Simulation summary

* rhombohedral SrAl2O7B2 [R-3c, #167]: r2SCAN meta-GGA frequency of the strongest IR mode 1277 1/cm, IIR of the strongest band 5079 km/mol, sum of IR intensities 9075 km/mol, max. polar LO freq. 1406 1/cm
* hexagonal Tl3CO3F [P6_3/m, #176]: r2SCAN meta-GGA (remark: has imaginary modes) most negative phonon frequency -70 1/cm, frequency of the highest phonon mode 1430 1/cm, highest zone-centre LO frequency 1426 1/cm
* FeV(P2O7)2 [P1]: r2SCAN+U formation energy -2.31 eV/atom
* monoclinic Ca3Na2Br8 [C2/m, #12], at 300 kelvin: r2SCAN+rVV10 κ_lat 0.68 W m-1 K-1, phonon thermal conductivity of the isotopically pure crystal 0.68 W m-1 K-1, lattice contribution to the thermal conductivity with 100 nm grains 0.59 W m-1 K-1, lattice heat diffusivity 0.53 mm²/s, isochoric volumetric heat capacity 1.28 MJ/(m³ K), anharmonic phonon line width in % of frequency (heat-capacity-weighted average) 5.0
* La3SiO2N3 [Fmm2]: r2SCAN meta-GGA max. polar LO freq. 912 1/cm
* MgBe2S3 [Cc], electrons: r2SCAN + spin-orbit coupling largest ratio of power factor to scattering time at 300 K with a thermopower of at least 100 μV/K in magnitude 2.7 ×10¹⁰ W/(m K² s), largest ratio of power factor to scattering time at 600 K with a thermopower of at least 100 μV/K in magnitude 17 ×10¹⁰ W/(m K² s)
* trigonal PtLaSbO6 [P312, #149]: r2SCAN meta-GGA theoretical band gap 2.82 eV
* tetragonal MoBaO4, holes in the valence band: HSE06 + spin-orbit coupling highest power factor normalised by the relaxation time at 300 K 20 ×10¹⁰ W/(m K² s), highest power factor normalised by the relaxation time at 600 K 25 ×10¹⁰ W/(m K² s), highest power factor normalised by the relaxation time at 900 K 25 ×10¹⁰ W/(m K² s)